Simulation summary

Compound	Symmetry	System	Method	Remark	Result
rhombohedral Zr5Al2C3	R-3m	-1% (0001) biaxial strain	GGA-PBEsol	-	density of states within about 0.2 eV of the Fermi level 0.294 states/eV per atom; energy relative to the unstrained cell 3.435 meV/atom; mean in-plane stress, positive in tension -3.450 GPa
monoclinic AuAgPb3	C2	-	r²SCAN	-	density of states within about 0.2 eV of the Fermi level 0.412 states/eV per atom
VSe2	-	sheet, +0.8% biaxial strain in its plane	GGA-PBE	not the ground state; doubtful	density of states within about 0.2 eV of the Fermi level 0.493 states/eV per atom; largest spin moment on one atom 0.691 μB
cubic TaW2Nb	F-43m	-	GGA-PBEsol	-	density of states within about 0.2 eV of the Fermi level 0.658 states/eV per atom; mean Fermi velocity 7.129 10⁵ m/s; Drude plasma energy (mean over directions) 8.045 eV; resistivity times mean free path, ρλ (mean over directions) 6.413 10⁻¹⁶ Ω m²
cubic Bi3AlN4	P-43m	-	GGA-PBE	-	density of states within about 0.2 eV of the Fermi level 0.365 states/eV per atom
tetragonal LaNi2P2	I4/mmm	-	GGA-PBE	-	density of states within about 0.2 eV of the Fermi level 0.388 states/eV per atom
TiMoSe3Te	P3m1	on the lattice of WMoSe3Te	PBE+rVV10L	-	density of states within about 0.2 eV of the Fermi level 0.399 states/eV per atom
orthorhombic WMoMnB2	Cmmm	-	GGA-PBEsol	-	density of states within about 0.2 eV of the Fermi level 0.499 states/eV per atom; spin polarisation near the Fermi level 9.66 %; largest spin moment on one atom 1.836 μB
trigonal V2NbN3	P-3m1	-	GGA-PBEsol	-	density of states within about 0.2 eV of the Fermi level 0.716 states/eV per atom
trigonal TaAsI	P3m1	-	rev-vdW-DF2	-	density of states within about 0.2 eV of the Fermi level 0.695 states/eV per atom; mean Fermi velocity 4.044 10⁵ m/s
tetragonal KCuNbN2	P-4m2	-	GGA-PBEsol	-	density of states within about 0.2 eV of the Fermi level 0.524 states/eV per atom
NbWTe4	P-6m2	+1% uniaxial strain along [1-100]	DFT-LDA	-	density of states within about 0.2 eV of the Fermi level 0.569 states/eV per atom
cubic BaPbSO6	F-43m	-	GGA-PBE	-	density of states within about 0.2 eV of the Fermi level 1.321 states/eV per atom; shear modulus (Hill average) 26.16 GPa; Young's modulus (Hill average) 71.14 GPa; elastic constant C11 150.7 GPa; elastic constant C12 51.23 GPa; elastic constant C44 16.51 GPa
tetragonal TaNbN	P4/nmm	-	GGA-PBEsol	-	density of states within about 0.2 eV of the Fermi level 0.541 states/eV per atom
InBe4Au3	R3	-	WC	-	density of states within about 0.2 eV of the Fermi level 0.228 states/eV per atom
tetragonal SrMnCoAs2	I-4m2	-	GGA-PBEsol	-	density of states within about 0.2 eV of the Fermi level 0.774 states/eV per atom; spin polarisation near the Fermi level -37.79 %; largest spin moment on one atom 1.612 μB
rhombohedral Ga2AsSb	R3m	ε_[0001] = +4.5%, uniaxial	GGA-PBEsol	-	density of states within about 0.2 eV of the Fermi level 0.057 states/eV per atom; energy relative to the unstrained cell 16.66 meV/atom; uniaxial stress, positive in tension 4.493 GPa
rhombohedral BiRuTi2O6	R3	-	r²SCAN	-	density of states within about 0.2 eV of the Fermi level 0.321 states/eV per atom
orthorhombic TiW	Cmmm	-	GGA-PBE	-	density of states within about 0.2 eV of the Fermi level 1.402 states/eV per atom; mean Fermi velocity 4.034 10⁵ m/s
cubic Co2RuSi	Fm-3m	cell parameters taken from Co2FeSi	LAK	-	density of states within about 0.2 eV of the Fermi level 0.428 states/eV per atom; mean Fermi velocity 5.795 10⁵ m/s; spin polarisation near the Fermi level -23.77 %; largest spin moment on one atom 1.751 μB
LiMgPdSn	F-43m	-	GGA-PBEsol	-	density of states within about 0.2 eV of the Fermi level 0.267 states/eV per atom; mean Fermi velocity 9.805 10⁵ m/s; shear modulus (Hill average) 41.69 GPa; Young's modulus (Hill average) 107.2 GPa; elastic constant C11 109.1 GPa; elastic constant C12 70.91 GPa
monoclinic LaCoP3	C2/m	-	GGA-PBEsol	-	density of states within about 0.2 eV of the Fermi level 0.613 states/eV per atom; spin polarisation near the Fermi level 0.33 %; largest spin moment on one atom 0.450 μB
orthorhombic WMo2	Fmmm	-	GGA-PBE	-	density of states within about 0.2 eV of the Fermi level 0.566 states/eV per atom; mean Fermi velocity 7.457 10⁵ m/s
CuZn	R-3m	-	GGA-PBE	-	density of states within about 0.2 eV of the Fermi level 0.273 states/eV per atom; mean Fermi velocity 11.53 10⁵ m/s